DFT results

Within transition-state theory on r²SCAN+rVV10, the reaction O-H* + SiH3Cl → O-SiH2Cl* + H2 on SiOCH, modeled as methylated amorphous SiO₂ with 2.8 Si-CH₃ and 1.4 OH per nm² (1.45 nm² surface unit cell, gas-phase pressure of 10 Pa) (remark: this method missed its lab check on sticking probabilities; one patch of a glass that a learned potential made; the slab may have a lower form; with estimated vibrations) is found to have a log10 of the prefactor of the reaction from the adsorbed state in s⁻¹ (250 °C) of 11.5 and a log10 of the rate constant of the reaction from the adsorbed state in s⁻¹ (250 °C) of -1.8.